With HSE06, we obtain for HgF$_2$ (#225) a calculated E$_{gap}$ of 2.87 eV.
Calculations on RbPtO6I (P312) (on the lattice of KPtO6I) with WC yield a calculated E$_{gap}$ of 1.26 eV.
With HSE06, we obtain for Sc$_5$Al$_2$N$_7$ (#166) (under biaxial strain of +1% in the (0001) plane) a calculated E$_{gap}$ of 1.31 eV.
Calculations on YAg$_2$Si$_2$ (#139) with HSE06 yield a calculated E$_{gap}$ of 0.00 eV.
With rVV10, we obtain for SnPtS$_2$Se$_2$ (#12) a calculated E$_{gap}$ of 0.19 eV.
With MS2, we obtain for ordered Hf$_{0.5}$Zr$_{0.5}$Si (#38) (same cell size and shape as HfZrGa$_2$) a calculated E$_{gap}$ of 0.00 eV.
Calculations on Ge$_2$As$_2$Te$_5$ (#164) with B1WC yield a calculated E$_{gap}$ of 0.83 eV.
Calculations on BaAuSn (#194) (ε$_{biax}$ = +1.5% in the (11-20) plane, all other strains zero) with HSE06 yield a calculated E$_{gap}$ of 0.00 eV.
With HSE03, we obtain for TiV$_2$C$_2$N (#5) a calculated E$_{gap}$ of 0.00 eV.
Calculations on Ba$_3$InO (#221) with rSCAN yield a calculated E$_{gap}$ of 0.00 eV.
With PBEsol, we obtain for Sr$_2$PtAuN (#123) a calculated E$_{gap}$ of 0.00 eV.
With LDA, we obtain for MgGeAs$_2$ (#33) a calculated E$_{gap}$ of 0.81 eV.